{"formula": "thermal ALD of RhSi on Si-terminated MnP-type RhSi(011) (axes b < a < c) from Rh(Me-amd)(CO)2, then Si3H8", "case": "doses: 10 Pa for 2 s then 100 Pa for 10 s, with 5 s purges, Me-amd: N,N'-dimethylacetamidinate", "xc": "a mean-field microkinetic model on r2SCAN+rVV10//rev-vdW-DF2 (worse than guessing on published processes)", "remark": "this model missed its lab check; growth from the precursor alone may be false; the precursor already loosens a ligand as it lands; the model has no sink for the precursor's carbon, so any that stays limits growth; unlimited, CVD-like growth from an endless supply of gas, with solid C favoured", "net number of Rh atoms deposited per unit area per cycle at 200 °C [atoms/nm²]": 0.46, "net number of Si atoms deposited per unit area per cycle at 200 °C [atoms/nm²]": 0.62, "net number of Rh atoms deposited per unit area per cycle at 300 °C [atoms/nm²]": 28, "net number of Si atoms deposited per unit area per cycle at 300 °C [atoms/nm²]": 38, "net number of Rh atoms deposited per unit area per cycle at 400 °C [atoms/nm²]": 1600, "net number of Si atoms deposited per unit area per cycle at 400 °C [atoms/nm²]": 2100}
{"formula": "NH2 on 1 ML fcc-site H preadsorbed on Ru(0001)", "case": "coverage 0.99 per nm², reacted: NH3 (with H from the surface, on Ru)", "xc": "r2SCAN+rVV10", "remark": "not checked against measurements; other products may be lower", "reactive chemisorption energy, gas-phase reference (negative = exothermic) [eV]": -2.66}
{"formula": "complex of Zn(C2H5)2 with atomic hydrogen that precedes the gas-phase abstraction yielding Zn(CH3CH)(C2H5) and H2", "case": "doublet", "xc": "ωB97X-D3(BJ)", "length of the C–H bond that is cleaved in the reaction [angstrom]": 1.10, "carbon-hydrogen bond order from Mayer analysis for the bond that the reaction breaks": 0.96, "hydrogen–hydrogen distance for the bond formed by the reaction [angstrom]": 2.99, "H–H Mayer bond order (bond formed in the reaction)": 0.00}
{"formula": "gas-phase dissociative electron attachment e⁻ + BHMe2 → BHMe + CH3⁻", "xc": "B2GP-PLYP-D3(BJ)//ωB97X-D3(BJ)", "remark": "not checked against measurements", "thermodynamic threshold energy at 0 K [eV]": 4.41}